DFT results

Crystal; Symmetry; System; Method; Result
GeSi5; Cm; +2.4% biaxial strain in the (001) plane; r2SCAN; "distance from germanium to the furthest atom in its first coordination sphere 2.451 Å; perpendicular strain ε_⊥ along the (001) normal -1.091 %"
Ge3Si; Cm; -3% biaxial strain in the (001) plane; PBEsol; "distance from germanium to the furthest atom in its first coordination sphere 2.449 Å; perpendicular strain ε_⊥ along the (001) normal 1.998 %"
GeSi13; Cm; -4.5% biaxial strain in the (001) plane; PBEsol; "distance from germanium to the furthest atom in its first coordination sphere 2.374 Å; perpendicular strain ε_⊥ along the (001) normal 3.262 %"
GeSi₂N₄; Pm; uniaxial strain ε = +1.5% along [100]; PBEsol; "distance from germanium to the furthest atom in its first coordination sphere 1.843 Å; mean transverse strain ε_trans -0.422 %"
Ge₂BiSb₃Te₈; Pm; (001) plane strained biaxially by -0.75%; rev-vdW-DF2; "distance from germanium to the furthest atom in its first coordination sphere 2.864 Å; perpendicular strain ε_⊥ along the (001) normal 0.846 %"
GeSi₇; Pmm2; P = 2 GPa; PBEsol; "distance from germanium to the furthest atom in its first coordination sphere 2.379 Å; volume strain ε_V -2.079 %"
Pt2GeSi; Pmn21; -0.5% biaxial strain in the (010) plane; PBE; "distance from germanium to the furthest atom in its first coordination sphere 2.996 Å; perpendicular strain ε_⊥ along the (010) normal 0.588 %"
HfGeW₂O₁₀; Pmm2; (001) plane strained biaxially by -1%; PBEsol; "distance from germanium to the furthest atom in its first coordination sphere 1.940 Å; perpendicular strain ε_⊥ along the (001) normal 0.542 %"
La2Mn3Ir3Ge4; P2/m; +1.5% biaxial strain in the (001) plane; PBEsol; "distance from germanium to the furthest atom in its first coordination sphere 2.540 Å; perpendicular strain ε_⊥ along the (001) normal -1.107 %"
Ge₂SiC; Pmm2; -; PBE; distance from germanium to the furthest atom in its first coordination sphere 2.515 Å
MnP-type PdGe; Pnma; -1% uniaxial strain along [100]; PBE; "distance from germanium to the furthest atom in its first coordination sphere 2.975 Å; mean transverse strain ε_trans 0.423 %"
SnSi3C2Ge2; Pmm2; -; PBEsol; distance from germanium to the furthest atom in its first coordination sphere 2.437 Å